Task: estimate the HSE06 result for Ba1 Bi1 Hg1 K1 in F-43m.
Answer: computed VBM–CBM gap 1.1 eV

Q: What does HSE06 give for Ba5 Ge2 N6 in C2/c?
A: The computed VBM–CBM gap is 2.3 eV.

Task: estimate the HSE06 result for Au2 Pd3 Pt1 in P4/mmm.
Answer: computed VBM–CBM gap 0.0 eV

Task: estimate the HSE06 result for Hf1 Na8 Sb4 in Fd-3m.
Answer: computed VBM–CBM gap 1.9 eV